DFT results

The initial uptake of (cyclopentadienyl)trimethoxohafnium after the inhibitor acetic acid (100 Pa; a full layer wherever it stays) on uncovered W(110) vs. NH2/NH-terminated amorphous Si3N4 (4.3 and 4.3 per nm² respectively) (precursor pressure of 10 Pa) was studied in transition-state theory on rev-vdW-DF2//r2SCAN+rVV10 (no better than guessing on published processes) (remark: this method missed its lab check on sticking probabilities; first steps on ideal surfaces, not a film's selectivity; one patch of a glass that a learned potential made; the slab has a lower form; this approach missed its lab check on selectivity; uptake on Si3N4 may be too low; uptake on W(110) is rough), where its log10 of the ratio of the uptake rate on W(110) to that on Si3N4 at 150 °C equals -17.9, its log10 of the ratio of the uptake rate on W(110) to that on Si3N4 at 250 °C equals -14.5 and its log10 of the ratio of the uptake rate on W(110) to that on Si3N4 at 350 °C equals -12.3.